According to PBE+D3(BJ), a sheet of PtSSe (two layers, parallel, Se over Se) has a binding energy of the two layers of 0.555 J/m².
According to PET-OMat-S (machine-learned potential), tetragonal YRhAs (yttrium rhodium arsenide) (I41md, no. 109) has a volume of 20.3 Å³/atom.
At the GGA-PBEsol level, trigonal InBN2 (P3m1, no. 156) shows a hole mass (harmonic mean over directions) of 0.373 m_e.
According to PET-OMat-S (machine-learned potential), trigonal ordered Al0.5Ga0.5N (P-3m1, no. 164) (4/4 superlattice) has a volume of 10.8 Å³/atom.
At the PET-OMat-S (machine-learned potential) level, orthorhombic LaYNi2C4 (lanthanum yttrium nickel carbide) (Pmm2, no. 25) (1/1 superlattice) shows a shear modulus (Hill average) of 73.44 GPa, a Young's modulus (Hill average) of 188.5 GPa, a Poisson's ratio (Hill average) of 0.283, a longitudinal speed of sound in a polycrystal of 6.245 km/s, a transverse speed of sound in a polycrystal of 3.435 km/s and an elastic Debye temperature of 483.4 K.
According to SevenNet-0 (machine-learned potential), trigonal HfWN2 (hafnium tungsten nitride) (P-3m1, no. 164) has a formation energy of -0.87 eV/atom.
At the GGA-PBEsol level, monoclinic Co2Ni2Si3Ge (Pm, no. 6) (remark: doubtful: it includes the strain energy of another functional's geometry) shows a formation energy of -0.53 eV/atom.
At the GGA-PBEsol level, tetragonal K2Cu2MnCdS4 (P-4m2, no. 115) (1/1 superlattice) shows a formation energy of -0.68 eV/atom.
At the GGA-PBE level, zinc-blende Si0.5Ge0.5 shows a bulk modulus of 74 GPa.
At the PBE+D3(BJ) level, a 2D sheet of Bi2Te2S (bilayer, 0° twist, Te atop S) shows an electron affinity of 4.52 eV.
At the MS2 level, a 2D sheet of MoS2 (molybdenum sulfide) (two monolayers stacked with a 180° twist, sulfur over hollow sites) shows an electron affinity of 4.28 eV.
According to HSE03, a sheet of CoO2 has a largest spin moment on one atom of 1.144 μB.
At the GGA-PBE level, orthorhombic TaWMo2As2P2 (Pmm2, no. 25) (2/2 superlattice) shows a volume of 15.8 Å³/atom.
At the rSCAN level, monoclinic Ga3AlP2Sb2 (Cm, no. 8) shows an electron effective mass of 0.12 m_e.
At the PET-MAD-S 1.6 (machine-learned potential) level, trigonal ordered Ta0.5Nb0.5C (P321, no. 150) shows an elastic constant C44 of 154.2 GPa and a highest zone-centre vibration of the computed cell of 779.9 cm⁻¹.
At the GGA-PBE level, orthorhombic ordered PdGe0.5Si0.5 (Pmn21, no. 31) shows a density of 8.233 g/cm³, a mean distance to the nearest neighbour of 2.499 Å, a lattice constant a of 3.449 Å, a lattice constant b of 5.830 Å, a lattice constant c of 6.290 Å and a mean distance from Pd to its 10 nearest neighbours of 2.734 Å.